DFT results

Zr2RuGa8 [P4/mmm] by r2SCAN → number of electrons in occupied 4d states per Zr atom 3.3, centre of gravity of the occupied Zr 4d states with respect to the Fermi energy -2.85 eV, number of electrons in occupied 4d states per Ru atom 7.6, centre of gravity of the occupied Ru 4d states with respect to the Fermi energy -2.75 eV, number of electrons in occupied 4s states per Ga atom 1.0, centre of gravity of the occupied Ga 4s states with respect to the Fermi energy -6.92 eV
monoclinic NiAu2F8 [#5] by r2SCAN+U+rVV10 → number of electrons in occupied 3d states per Ni atom 8.1, barycentre of the filled part of the Ni 3d band referenced to the valence band edge Ev -2.28 eV, number of electrons in occupied 5d states per Au atom 8.6, barycentre of the filled part of the Au 5d band referenced to the valence band edge Ev -2.69 eV, number of electrons in occupied 2p states per F atom 5.6, barycentre of the filled part of the F 2p band referenced to the valence band edge Ev -3.17 eV
tetragonal Ru2GaSn [#123] by r2SCAN → number of electrons in occupied 4d states per Ru atom 7.6, centre of gravity of the occupied Ru 4d states with respect to the Fermi energy -2.06 eV, number of electrons in occupied 4s states per Ga atom 1.0, centre of gravity of the occupied Ga 4s states with respect to the Fermi energy -7.30 eV, number of electrons in occupied 4p states per Ga atom 2.0, centre of gravity of the occupied Ga 4p states with respect to the Fermi energy -3.93 eV
trigonal TlBaCrCl6 [#163] by r2SCAN+U+rVV10 → number of electrons in occupied 6s states per Tl atom 2.0, barycentre of the filled part of the Tl 6s band referenced to the valence band edge Ev -3.01 eV, number of electrons in occupied 6p states per Tl atom 0.7, number of electrons in occupied 5p states per Ba atom 6.0, barycentre of the filled part of the Ba 5p band referenced to the valence band edge Ev -11.46 eV, number of electrons in occupied 3d states per Cr atom 4.4
triclinic Rb2HgZn2Cl6 [#2] by r2SCAN+rVV10 → number of electrons in occupied 3p states per Cl atom 5.7, barycentre of the filled part of the Cl 3p band referenced to the valence band edge Ev -2.03 eV
orthorhombic Sr2NiCuGe4 [#38] by r2SCAN → number of electrons in occupied 4p states per Ge atom 3.2, centre of gravity of the occupied Ge 4p states with respect to the Fermi energy -2.73 eV
Cs3K2NpF9 [P-3m1] by r2SCAN+U → number of electrons in occupied 5f states per Np atom 3.7, barycentre of the filled part of the Np 5f band referenced to the valence band edge Ev -0.81 eV, number of electrons in occupied 2p states per F atom 5.6, barycentre of the filled part of the F 2p band referenced to the valence band edge Ev -2.76 eV
orthorhombic V2Co3Ni3 [#47] by r2SCAN → number of electrons in occupied 3d states per V atom 3.9, centre of gravity of the occupied V 3d states with respect to the Fermi energy -2.93 eV, number of electrons in occupied 3d states per Co atom 7.8, centre of gravity of the occupied Co 3d states with respect to the Fermi energy -2.60 eV, number of electrons in occupied 3d states per Ni atom 8.8, centre of gravity of the occupied Ni 3d states with respect to the Fermi energy -2.57 eV